Simulation summary

We ran r²SCAN+rVV10 on the 193Ir Mössbauer effect in C13H21Cl2Ir in No. 2 and found that its Ir IS vs. Ir metal is -1.62 mm/s.
We ran r²SCAN on the 193Ir Mössbauer effect in MgNi2Ir in No. 65 and found that its Ir IS vs. Ir metal is 0.75 mm/s.
We ran r²SCAN on the 193Ir Mössbauer effect in IrZn2Ga in No. 194 and found that its Ir IS vs. Ir metal is 0.35 mm/s.
We ran r²SCAN on the 193Ir Mössbauer effect in SrMgIrZn2 in No. 123 and found that its Ir IS vs. Ir metal is 0.80 mm/s.
We ran r²SCAN on the 193Ir Mössbauer spectrum of Mn6Co5Ir in Immm and found that its Ir IS vs. Ir metal is 1.37 mm/s.
When the 193Ir Mössbauer effect in BaLa2IrO6(O2) in No. 10 is calculated with r²SCAN, the Ir IS vs. Ir metal is 0.88 mm/s.
We ran r²SCAN+rVV10 on the 193Ir Mössbauer effect in TiIrSe4 in No. 12 and found that its Ir IS vs. Ir metal is -0.82 mm/s.
We ran r²SCAN on the 193Ir Mössbauer effect in K3Sr2IrO6 in No. 12 and found that its Ir IS vs. Ir metal is -0.42 mm/s.
We ran r²SCAN on the 193Ir Mössbauer effect in Y4RuIr in No. 14 and found that its Ir IS vs. Ir metal is 3.09 mm/s.
When the 193Ir Mössbauer spectrum of IrTe6I3 in R-3c is calculated with r²SCAN+rVV10, the Ir IS vs. Ir metal is -0.97 mm/s.
When the 193Ir Mössbauer effect in La3Mg3Ir2In in No. 189 is calculated with r²SCAN, the Ir IS vs. Ir metal is 1.92 mm/s.
When the 193Ir Mössbauer effect in SrAlIrO6 in No. 149 is calculated with r²SCAN, the Ir IS vs. Ir metal is 1.56 mm/s.
We ran r²SCAN on the 193Ir Mössbauer spectrum of Ni2IrS4 in Imma and found that its Ir IS vs. Ir metal is -0.37 mm/s.
When the 193Ir Mössbauer spectrum of La2Ni3IrGa4 in P-4m2 is calculated with r²SCAN, the Ir IS vs. Ir metal is 0.46 mm/s.
When the 193Ir Mössbauer effect in Ca2IrPtGe4 in No. 38 is calculated with r²SCAN, the Ir IS vs. Ir metal is 0.11 mm/s.
When the 193Ir Mössbauer spectrum of Sr3Ir4Sn13 in Pm-3n is calculated with r²SCAN, the Ir IS vs. Ir metal is -0.66 mm/s.